Compound; Case; Functional; Remark; Result
α-cristobalite SiO2(101) with 4.9 single silanols per nm²; "reaction O-SbBr2* + H2O → O-SbBr(OH)* + HBr (co-reactant's ligand exchange; following O-H* + SbBr3 → O-SbBr2* + HBr; the grafted Sb is bonded to one O of the surface), 1.63 nm² cell"; transition-state theory on ωB97M-V//r2SCAN+rVV10 with a CCSD(T) cluster correction; "r2SCAN+rVV10 missed its lab check on barriers; a barrierless path may exist; a lower path may exist; the products lie above the transition state"; "log10 of the rate of crossing the barrier in s⁻¹ (from the gas at 1 Torr, per free site, 100 °C) -3.3; log10 of the rate of crossing the barrier in s⁻¹ (from the gas at 1 Torr, per free site, 200 °C) -2.4; log10 of the rate of crossing the barrier in s⁻¹ (from the gas at 1 Torr, per free site, 300 °C) -1.8; log10 of the rate of crossing the barrier in s⁻¹ (from the gas at 1 Torr, per free site, 400 °C) -1.4; log10 of the rate constant of crossing the barrier in s⁻¹ (from the adsorbed state, 100 °C) 0.0; log10 of the rate constant of crossing the barrier in s⁻¹ (from the adsorbed state, 200 °C) 2.5"
H-covered Ge(111); "reaction Ga(CH3)3(g) + H* → Ga(CH3)2* + CH4(g) (exchange with a surface group; the two bonds swap partners) at a surface Ge atom, 1.25 nm² cell"; transition-state theory on ωB97M-V//r2SCAN+rVV10; not checked against measurements; "log10 of the rate of crossing the barrier in s⁻¹ (from the gas at 1 Torr, per free site, 300 °C) -7.9; log10 of the rate of crossing the barrier in s⁻¹ (from the gas at 1 Torr, per free site, 400 °C) -6.7; log10 of the rate of crossing the barrier in s⁻¹ (from the gas at 1 Torr, per free site, 500 °C) -5.8; log10 of the rate constant of crossing the barrier in s⁻¹ (from the adsorbed state, 300 °C) 0.8; log10 of the rate constant of crossing the barrier in s⁻¹ (from the adsorbed state, 400 °C) 2.5; log10 of the rate constant of crossing the barrier in s⁻¹ (from the adsorbed state, 500 °C) 3.7"